When orthorhombic CoHf₂P [Amm2] is calculated with PBEsol+DMFT, the largest lasting moment of a d shell in the paramagnet is 0.248 μB, the largest instantaneous moment of a d shell is 1.427 μB and the mass enhancement of the quasiparticles is 1.210.